Calculated properties

low-density a-InGaZnO₄ (ρ = 4.75 g/cm³), In atom (bonded to 5 O; 3.81 Å from the defect) at an O vacancy holding one H (charge -1; as H on metal; the missing O was bonded to 2 In and 1 Ga; nearest metals Ga at 1.6 Å, In at 2.3 Å, Ga at 3.3 Å, In at 3.6 Å and In at 3.7 Å); r2SCAN meta-GGA (remark: not checked against measurements; a learned potential made the glass; metals trap two of the electrons, and in HSE06 such forms are almost never as stable as charge +1; without the cell's charged background, about 0.2 eV higher per unit of positive charge; with the core hole its sign may differ); In 1s binding energy shift in the initial-state approximation, relative to the In mean in the pristine film: -0.23 eV; initial-state In 1s core-level binding energy shift relative to the same atom in the defect-free structure: -0.27 eV